First-principles data

Compound  Space group  Case  Theory  Remark  Relative energy vs. the P1 ordering with 54% heteroatomic pairs [meV per atom]
triclinic Si4AsN3O2  P1, No. 1  ordered P1 structure with 42% unlike-atom pairs  SCAN  doubtful: it includes the strain energy of another functional's geometry  -27.01